* an As dangling bond (backed by one Al, one Ga and one In) with O in place of the As near the interface of Al2O3 on As-terminated In0.5Ga0.5As(001), 0.8 Å into the In0.5Ga0.5As from interface 2, the lower As-terminated (001) face of In0.5Ga0.5As against Al2O3: DFT-r2SCAN (remark: one site in one model; the defect moves or rebonds away from this site; not checked against measurements) passivation reaction energy (negative if exothermic) exchanging atoms with O2 molecules and grey As (Fermi level at mid-gap of In0.5Ga0.5As) -2.32 eV